Calculated properties

- Ba2ScP2 [Ibam, #72]: r2SCAN+rVV10 PDOS(EF) of barium 5d orbitals per eV per atom of Ba 0.83, PDOS(EF) of scandium 3d orbitals per eV per atom of Sc 1.42, PDOS(EF) of phosphorus 3p orbitals per eV per atom of P 0.078
- Rb8Au2O3 [C2/m, #12]: r2SCAN+rVV10 mean net atomic charge of Rb from Bader analysis 0.76 e, mean net atomic charge of Au from Bader analysis -0.84 e, mean net atomic charge of O from Bader analysis -1.46 e
- Ca2MgZn3Ge4 [P-4m2]: r2SCAN size of the Mg NMR quadrupolar coupling CQ 3.76 MHz, max. NQR freq. (Mg) 1.13 MHz
- Sc6NiP2 [P-62m, #189]: r2SCAN lightness (L*) 69, a* coordinate in CIELAB color space 3, CIE 1976 b* coordinate -1, C* value in CIELAB color space 3